First-principles data

When ScInSe3 (space group I-4m2) (-3% biaxial strain in the (001) plane) is calculated with PET-OMAD-S (machine-learned potential), the volume per atom is 24.6 Å³ per atom.